{"formula": "gas-phase reaction Ta(NtBu)(NMe2)3 + H2O → Ta(NtBu)(NMe2)2(OH) + HNMe2", "xc": "transition-state theory on PBE0-D3(BJ)", "remark": "not checked against measurements; the reactants first form a complex; the barrier from the reactants' complex may be much higher", "log10 of the rate per molecule in s⁻¹ under 100 Pa of the co-reactant (200 °C)": 3.1, "log10 of the rate per molecule in s⁻¹ under 100 Pa of the co-reactant (300 °C)": 3.0, "log10 of the rate per molecule in s⁻¹ under 100 Pa of the co-reactant (400 °C)": 2.9}
{"formula": "gas-phase reaction Mo(EtCp)(CO)2(NO) + NH3 → Mo(NH2)(CO)2(NO) + EtCpH", "xc": "transition-state theory on ωB97M-V//PBE0-D3(BJ)", "remark": "not checked against measurements; the saddle lies below the separated products; the barrier from the reactants' complex may be much higher", "log10 of the rate per molecule in s⁻¹ under 100 Pa of the co-reactant (200 °C)": -17.8, "log10 of the rate per molecule in s⁻¹ under 100 Pa of the co-reactant (300 °C)": -14.3, "log10 of the rate per molecule in s⁻¹ under 100 Pa of the co-reactant (400 °C)": -11.8}
{"formula": "gas-phase reaction Si(nPr)(OMe)3 + H2O → Si(OH)(OMe)3 + C3H8", "xc": "transition-state theory on ωB97M-V//PBE0-D3(BJ)", "remark": "not checked against measurements; the barrier from the reactants' complex may be much higher", "log10 of the rate per molecule in s⁻¹ under 100 Pa of the co-reactant (200 °C)": -17.5, "log10 of the rate per molecule in s⁻¹ under 100 Pa of the co-reactant (300 °C)": -14.2, "log10 of the rate per molecule in s⁻¹ under 100 Pa of the co-reactant (400 °C)": -11.8}
{"formula": "gas-phase reaction ScMe3 + NH3 → ScMe2(NH2) + CH4", "xc": "transition-state theory on PBE0-D3(BJ)", "remark": "not checked against measurements; the reactants first form a complex; the barrier from the reactants' complex may be much higher; at the collision or kT/h limit", "log10 of the rate per molecule in s⁻¹ under 100 Pa of the co-reactant (400 °C)": 6.9}
{"formula": "gas-phase reaction SeCl2 + NH3 → SeCl(NH2) + HCl", "xc": "transition-state theory on ωB97M-V//PBE0-D3(BJ)", "remark": "not checked against measurements; the barrier from the reactants' complex may be much higher", "log10 of the rate per molecule in s⁻¹ under 100 Pa of the co-reactant (200 °C)": 0.6, "log10 of the rate per molecule in s⁻¹ under 100 Pa of the co-reactant (300 °C)": 0.9, "log10 of the rate per molecule in s⁻¹ under 100 Pa of the co-reactant (400 °C)": 1.2}
{"formula": "the gas-phase reaction HfBr4 + HF → HfFBr3 + HBr", "xc": "transition-state theory on ωB97M-V//PBE0-D3(BJ)", "remark": "not checked against measurements; the barrier from the reactants' complex may be much higher", "log10 of the rate per molecule in s⁻¹ under 100 Pa of the co-reactant (200 °C)": 2.9, "log10 of the rate per molecule in s⁻¹ under 100 Pa of the co-reactant (300 °C)": 3.0, "log10 of the rate per molecule in s⁻¹ under 100 Pa of the co-reactant (400 °C)": 3.1}
{"formula": "gas-phase reaction Mo(acac)3 + NH3 → Mo(NH2)(acac)2 + Hacac", "case": "acac: acetylacetonato", "xc": "transition-state theory on ωB97M-V//PBE0-D3(BJ)", "remark": "not checked against measurements; the saddle lies below the separated products; the barrier from the reactants' complex may be much higher", "log10 of the rate per molecule in s⁻¹ under 100 Pa of the co-reactant (200 °C)": -11.7, "log10 of the rate per molecule in s⁻¹ under 100 Pa of the co-reactant (300 °C)": -9.1, "log10 of the rate per molecule in s⁻¹ under 100 Pa of the co-reactant (400 °C)": -7.3}
{"formula": "gas-phase reaction Rh(allyl)3 + NH3 → Rh(allyl)2(NH2) + propene", "xc": "transition-state theory on PBE0-D3(BJ)", "remark": "not checked against measurements; the barrier from the reactants' complex may be much higher", "log10 of the rate per molecule in s⁻¹ under 100 Pa of the co-reactant (200 °C)": -12.3, "log10 of the rate per molecule in s⁻¹ under 100 Pa of the co-reactant (300 °C)": -9.7, "log10 of the rate per molecule in s⁻¹ under 100 Pa of the co-reactant (400 °C)": -7.8}
{"formula": "the gas-phase reaction In(NEtMe)3 + NH3 → In(NH2)(NEtMe)2 + HNEtMe", "xc": "transition-state theory on ωB97M(2)//PBE0-D3(BJ)", "remark": "not checked against measurements; the saddle lies below the separated products; the reactants first form a complex; the barrier from the reactants' complex may be much higher", "log10 of the rate per molecule in s⁻¹ under 100 Pa of the co-reactant (200 °C)": 4.7, "log10 of the rate per molecule in s⁻¹ under 100 Pa of the co-reactant (300 °C)": 4.2, "log10 of the rate per molecule in s⁻¹ under 100 Pa of the co-reactant (400 °C)": 3.9}
{"formula": "gas-phase reaction Co(MeCp)(CO)2 + H2 → CoH(CO)2 + MeCpH", "xc": "transition-state theory on PBE0-D3(BJ)", "remark": "not checked against measurements; the saddle lies below the separated products; a ground state's spin is unsure; the products need a change of spin; oxidative addition wasn't searched", "log10 of the rate per molecule in s⁻¹ under 100 Pa of the co-reactant (200 °C)": -18.5, "log10 of the rate per molecule in s⁻¹ under 100 Pa of the co-reactant (300 °C)": -14.5, "log10 of the rate per molecule in s⁻¹ under 100 Pa of the co-reactant (400 °C)": -11.8}
{"formula": "the gas-phase reaction ZrI4 + H2S → ZrI3(SH) + HI", "xc": "transition-state theory on CCSD(T)//PBE0-D3(BJ)", "remark": "not checked against measurements; the barrier from the reactants' complex may be much higher", "log10 of the rate per molecule in s⁻¹ under 100 Pa of the co-reactant (200 °C)": -4.5, "log10 of the rate per molecule in s⁻¹ under 100 Pa of the co-reactant (300 °C)": -3.1, "log10 of the rate per molecule in s⁻¹ under 100 Pa of the co-reactant (400 °C)": -2.1}
{"formula": "gas-phase reaction IrCp(chd) + H2 → IrH(chd) + CpH", "case": "chd: 1,3-cyclohexadiene", "xc": "transition-state theory on PBE0-D3(BJ)", "remark": "not checked against measurements; the saddle lies below the separated products; oxidative addition wasn't searched", "log10 of the rate per molecule in s⁻¹ under 100 Pa of the co-reactant (200 °C)": -16.3, "log10 of the rate per molecule in s⁻¹ under 100 Pa of the co-reactant (300 °C)": -11.6, "log10 of the rate per molecule in s⁻¹ under 100 Pa of the co-reactant (400 °C)": -8.4}
{"formula": "gas-phase reaction SiH2Br2 + NH3 → SiH2Br(NH2) + HBr", "xc": "transition-state theory on r²SCAN-D4//PBE0-D3(BJ)", "remark": "not checked against measurements; the saddle lies below the separated products; the barrier from the reactants' complex may be much higher", "log10 of the rate per molecule in s⁻¹ under 100 Pa of the co-reactant (200 °C)": 0.9, "log10 of the rate per molecule in s⁻¹ under 100 Pa of the co-reactant (300 °C)": 1.2, "log10 of the rate per molecule in s⁻¹ under 100 Pa of the co-reactant (400 °C)": 1.3}
{"formula": "gas-phase reaction Hf(OEt)4 + H2S → Hf(OEt)3(SH) + EtOH", "xc": "transition-state theory on CCSD(T)//PBE0-D3(BJ)", "remark": "not checked against measurements; the saddle lies below the separated products; the barrier from the reactants' complex may be much higher", "log10 of the rate per molecule in s⁻¹ under 100 Pa of the co-reactant (200 °C)": -0.8, "log10 of the rate per molecule in s⁻¹ under 100 Pa of the co-reactant (300 °C)": -0.5, "log10 of the rate per molecule in s⁻¹ under 100 Pa of the co-reactant (400 °C)": -0.2}
{"formula": "gas-phase reaction SnBr4 + NH3 → SnBr3(NH2) + HBr", "xc": "transition-state theory on r²SCAN-D4//PBE0-D3(BJ)", "remark": "not checked against measurements; the saddle lies below the separated products; the barrier from the reactants' complex may be much higher", "log10 of the rate per molecule in s⁻¹ under 100 Pa of the co-reactant (200 °C)": -3.4, "log10 of the rate per molecule in s⁻¹ under 100 Pa of the co-reactant (300 °C)": -2.2, "log10 of the rate per molecule in s⁻¹ under 100 Pa of the co-reactant (400 °C)": -1.4}
{"formula": "the gas-phase reaction SiHMe(OEt)2 + HF → SiHMeF(OEt) + EtOH", "xc": "transition-state theory on PBE0-D3(BJ)", "remark": "not checked against measurements; the barrier from the reactants' complex may be much higher", "log10 of the rate per molecule in s⁻¹ under 100 Pa of the co-reactant (200 °C)": -2.9, "log10 of the rate per molecule in s⁻¹ under 100 Pa of the co-reactant (300 °C)": -2.0, "log10 of the rate per molecule in s⁻¹ under 100 Pa of the co-reactant (400 °C)": -1.4}
{"formula": "gas-phase reaction SiH2I2 + H2O → SiH2I(OH) + HI", "xc": "transition-state theory on r²SCAN-D4//PBE0-D3(BJ)", "remark": "not checked against measurements; the barrier from the reactants' complex may be much higher", "log10 of the rate per molecule in s⁻¹ under 100 Pa of the co-reactant (200 °C)": -1.5, "log10 of the rate per molecule in s⁻¹ under 100 Pa of the co-reactant (300 °C)": -0.8, "log10 of the rate per molecule in s⁻¹ under 100 Pa of the co-reactant (400 °C)": -0.3}
{"formula": "the gas-phase reaction Rh(iPr-amd)(CO)2 + H2 → RhH(CO)2 + HiPr-amd", "case": "iPr-amd: N,N'-diisopropylacetamidinato", "xc": "transition-state theory on ωB97M(2)//PBE0-D3(BJ)", "remark": "not checked against measurements; the saddle lies below the separated products; oxidative addition wasn't searched", "log10 of the rate per molecule in s⁻¹ under 100 Pa of the co-reactant (200 °C)": -6.4, "log10 of the rate per molecule in s⁻¹ under 100 Pa of the co-reactant (300 °C)": -4.6, "log10 of the rate per molecule in s⁻¹ under 100 Pa of the co-reactant (400 °C)": -3.4}
{"formula": "the gas-phase reaction SiMe3(NEt2) + HF → SiMe3F + HNEt2", "xc": "transition-state theory on CCSD(T)//PBE0-D3(BJ)", "remark": "not checked against measurements; the barrier from the reactants' complex may be much higher", "log10 of the rate per molecule in s⁻¹ under 100 Pa of the co-reactant (200 °C)": -0.5, "log10 of the rate per molecule in s⁻¹ under 100 Pa of the co-reactant (300 °C)": -0.1, "log10 of the rate per molecule in s⁻¹ under 100 Pa of the co-reactant (400 °C)": 0.2}
{"formula": "the gas-phase reaction Ru(EtCp)(dmpd) + NH3 → Ru(EtCp)(NH2) + Hdmpd", "case": "dmpd: 2,4-dimethylpentadienyl", "xc": "transition-state theory on ωB97M-V//PBE0-D3(BJ)", "remark": "not checked against measurements; the saddle lies below the separated products; the barrier from the reactants' complex may be much higher", "log10 of the rate per molecule in s⁻¹ under 100 Pa of the co-reactant (200 °C)": -12.6, "log10 of the rate per molecule in s⁻¹ under 100 Pa of the co-reactant (300 °C)": -8.6, "log10 of the rate per molecule in s⁻¹ under 100 Pa of the co-reactant (400 °C)": -6.8}
{"formula": "the gas-phase reaction Ru(thd)2(CO)2 + NH3 → Ru(NH2)(thd)(CO)2 + Hthd", "case": "thd: 2,2,6,6-tetramethyl-3,5-heptanedionato", "xc": "transition-state theory on r²SCAN-D4//PBE0-D3(BJ)", "remark": "not checked against measurements; the saddle lies below the separated products; the barrier from the reactants' complex may be much higher", "log10 of the rate per molecule in s⁻¹ under 100 Pa of the co-reactant (200 °C)": -13.3, "log10 of the rate per molecule in s⁻¹ under 100 Pa of the co-reactant (300 °C)": -10.6, "log10 of the rate per molecule in s⁻¹ under 100 Pa of the co-reactant (400 °C)": -8.7}
{"formula": "gas-phase reaction Pt(MeCp)Me3 + H2 → Pt(MeCp)HMe2 + CH4", "xc": "transition-state theory on ωB97M(2)//PBE0-D3(BJ)", "remark": "not checked against measurements; oxidative addition wasn't searched", "log10 of the rate per molecule in s⁻¹ under 100 Pa of the co-reactant (200 °C)": -17.5, "log10 of the rate per molecule in s⁻¹ under 100 Pa of the co-reactant (300 °C)": -13.7, "log10 of the rate per molecule in s⁻¹ under 100 Pa of the co-reactant (400 °C)": -11.1}
{"formula": "the gas-phase reaction Se(SiMe3)2 + NH3 → Se(SiMe3)(NH2) + SiHMe3", "xc": "transition-state theory on ωB97M(2)//PBE0-D3(BJ)", "remark": "not checked against measurements; a lower saddle may have been missed; the barrier from the reactants' complex may be much higher", "log10 of the rate per molecule in s⁻¹ under 100 Pa of the co-reactant (200 °C)": -41.0, "log10 of the rate per molecule in s⁻¹ under 100 Pa of the co-reactant (300 °C)": -33.3, "log10 of the rate per molecule in s⁻¹ under 100 Pa of the co-reactant (400 °C)": -27.9}
{"formula": "the gas-phase reaction SiH3(NMe2) + H2O → SiH3(OH) + HNMe2", "xc": "transition-state theory on ωB97M(2)//PBE0-D3(BJ)", "remark": "not checked against measurements; the barrier from the reactants' complex may be much higher", "log10 of the rate per molecule in s⁻¹ under 100 Pa of the co-reactant (200 °C)": -5.4, "log10 of the rate per molecule in s⁻¹ under 100 Pa of the co-reactant (300 °C)": -4.1, "log10 of the rate per molecule in s⁻¹ under 100 Pa of the co-reactant (400 °C)": -3.2}